Calculated properties

[DFT-LDA] CuAlTiS4 [Imma], neutral Ti-on-Al antisite, 28-atom cell: density of states within about 0.4 eV of the Fermi level = 0.337 states/eV per atom
[DFT (PBEsol)] A15 AlV3: density of states within about 0.4 eV of the Fermi level = 1.477 states/eV per atom, spin polarisation near the Fermi level = -3.18 %, largest spin moment on one atom = 0.138 μB
[SOGGA] Ru6NiAl7 [R-3], Zn substituting for Al (next to 1 Ni and 7 Ru), 1 in 14: density of states within about 0.4 eV of the Fermi level = 0.733 states/eV per atom
[DFT (PBEsol)] monoclinic In2Zn3Ba2 [C2/m]: density of states within about 0.4 eV of the Fermi level = 0.732 states/eV per atom
[r2SCAN+SOC] rock salt lanthanum monosulphide [Fm-3m], H_{i} (q = 0), 32-atom simulation cell: density of states within about 0.4 eV of the Fermi level = 0.512 states/eV per atom
[r2SCAN meta-GGA] trigonal Mo3W2Ta4 [P-3m1], Hf_{Ta} (next to 7 Mo, 4 Ta and 3 W), x_Hf = 6.25%: density of states within about 0.4 eV of the Fermi level = 0.651 states/eV per atom
[HSE06 hybrid DFT] tetragonal ordered BaIn2.5Ga1.5 [P-4m2], V_{Ga} (q = 0) (4-fold site), 30-atom simulation cell: density of states within about 0.4 eV of the Fermi level = 0.247 states/eV per atom
[HSE06 hybrid DFT] Pt5In2 [Cccm]: density of states within about 0.4 eV of the Fermi level = 0.348 states/eV per atom